Computed values

- magnesium germanium nitride (MgGeN₂) (P3m1), +1.5% uniaxial strain along [0001]: MACE-MPA-0 (machine-learned potential) lowest optical-branch frequency at the BZ center (negative for an imaginary mode) 148.3 1/cm
- Zn₃Ag₅ (Pm): SevenNet-0 (machine-learned potential) lowest optical-branch frequency at the BZ center (negative for an imaginary mode) 41.75 1/cm